* (La, V) co-doped monoclinic ZrO2 (P21/c) with 3.12% La and 3.12% V on the cation sites, zero pressure, one Zr30LaVO64 SQS: r2SCAN+rVV10 cell angle beta 98.9 °, average volume per cation 35.51 Å³
* P21/c monoclinic Hf0.5Zr0.5O2 with cation-site Sc (3.12%) and anion-site H (1.56%), zero pressure, one Zr16Hf15ScO63H SQS: r2SCAN+rVV10 cell angle beta 99.3 °, average volume per cation 34.63 Å³